ZrPd2Sn in P6_3/mmc, No. 194; GAM; density of electronic states g(E) within roughly 0.2 eV on either side of the Fermi level: 0.695 states/eV per atom
W2PtNi in Pmm2, No. 25; LDA; density of electronic states g(E) within roughly 0.2 eV on either side of the Fermi level: 0.700 states/eV per atom; average Fermi velocity: 3.699 10⁵ m/s
NiCu3 in Pm-3m, No. 221, at the lattice parameters of PtCu3; r2SCAN+rVV10; density of electronic states g(E) within roughly 0.2 eV on either side of the Fermi level: 0.652 states/eV per atom; average Fermi velocity: 4.016 10⁵ m/s; largest atomic spin magnetic moment: 0.000 μ_B
SrNiCu2 in R3m; LAK; density of electronic states g(E) within roughly 0.2 eV on either side of the Fermi level: 0.449 states/eV per atom; average Fermi velocity: 5.525 10⁵ m/s